DFT results

Compound & Space group & System & Method & Remark & Result \\
\hline
Si & - & N–Bi defect pair (N_{i}–Bi_{Si}), charge +1, Cs symmetry, local vibrational mode: the highest of 3 & r2SCAN & - & KE(defect N)/KE(mode) 0.78; kinetic energy distribution (KED) fraction for one silicon atom 1.73 Å from the defect's nitrogen 0.09; kinetic energy distribution (KED) fraction for one silicon atom 1.74 Å from the defect's nitrogen 0.07; kinetic energy distribution (KED) fraction for one silicon atom 1.75 Å from the defect's nitrogen 0.06; displacement angle θ relative to ⟨111⟩ (defect N) 10 deg \\
alpha-quartz SiO2 & - & vacancy–C defect pair (V_{Si}–C_{Si}), charge 0, C1 symmetry, local vibrational mode: the 5th highest of 5, in a phonon gap & r2SCAN & may depend on the cell's size and k-points; may lie within the host's longitudinal optical band & modal KE fraction (O neighbour, 1.39 Å from defect C) 0.17; kinetic energy distribution (KED) fraction for one oxygen atom in the vicinity of the defect 0.15; modal KE fraction (O neighbour, 1.38 Å from defect C) 0.14; KE(defect C)/KE(mode) 0.13; modal KE fraction (nearby Si, maximum of 3 values) 0.10; fraction of the mode's kinetic energy on a nearby Si atom (2nd largest contribution among 3 such atoms) 0.08 \\
monoclinic HfO2 & P21/c & Sn on Hf's site next to interstitial N, charge +2, C1 symmetry, local vibrational mode: the highest of 2 & r2SCAN & - & KE(defect N)/KE(mode) 0.63; modal KE fraction (O neighbour, 1.35 Å from defect N) 0.26; modal KE fraction (O neighbour, 1.38 Å from defect N) 0.10 \\
4H-SiC & - & C–Mg defect pair (C_{i}–Mg_{Si}), 4H polytype, charge 0, C1 symmetry, local vibrational mode: the 2nd highest of 2, an asymmetric Si-C-Si stretch, in a phonon gap & r2SCAN & the structure may be metastable in r2SCAN & KE(defect C)/KE(mode) 0.47; kinetic energy distribution (KED) fraction for one silicon atom 1.88 Å from the defect's carbon 0.14; kinetic energy distribution (KED) fraction for one silicon atom 1.89 Å from the defect's carbon 0.09; angle between the c axis and the displacement of the defect C atom 33 deg \\
wurtzite GaN & P63mc & Al on Ga's site next to interstitial N, charge -1, C1 symmetry, local vibrational mode: the 5th highest of 8, in a phonon gap & r2SCAN & - & mode kinetic energy fraction on N at 1.49 Å from the defect's N 0.24; KE(defect Al)/KE(mode) 0.19; KE(defect N)/KE(mode) 0.16; modal KE fraction (nearby Ga, higher value of 2) 0.09; modal KE fraction (nearby Ga, lower value of 2) 0.07; mode kinetic energy fraction on N at 1.93 Å from the defect Al atom (higher value of 2 such neighbors) 0.04 \\
rutile SnO2 & - & C on the O site, charge +2, C1 symmetry, local vibrational mode: the 2nd highest of 3, mainly a stretch of O-C & r2SCAN & - & KE(defect C)/KE(mode) 0.65; modal KE fraction (O neighbour, 1.31 Å from defect C) 0.34; angle between the c axis and the displacement of the defect C atom 32 deg \\
β-Si3N4 & - & Mg–Hf defect pair (Mg_{Si}–Hf_{Si}), charge -1, C1 but nearly Cs symmetry, local vibrational mode: the 2nd highest of 2, mostly of atoms other than the defect's Mg & r2SCAN & - & mode kinetic energy fraction on N at 1.90 Å from the defect Mg atom (higher value of 2 such neighbors) 0.47; fraction of the mode's kinetic energy on an N atom 1.90 Å from the defect's Mg (smaller fraction of 2 such atoms) 0.28 \\